Crystal & Space group & Theory & Remark & Formation enthalpy [eV per atom] \\
\hline
Ca3 O4 Zn1 & Pm3̄m & DFT-r2SCAN & doubtful: it includes the strain energy of another functional's geometry & -2.69 \\